Simulation summary

Task: estimate the DFT-HSE06 result for KRbSrCd2S4 [Cm, no. 8].
Answer: computed bandgap 2.73 eV